First-principles data

## monoclinic Ge1 Hg1 Te4 Zn1 (space group C2, No. 5)
BLYP+D3 results
remark: doubtful: it includes the strain energy of another functional's geometry
excess enthalpy over a mechanical mixture of I-4 Hg$_{2}$GeTe$_{4}$ and I-4 Zn$_{2}$GeTe$_{4}$: 7.831 meV per atom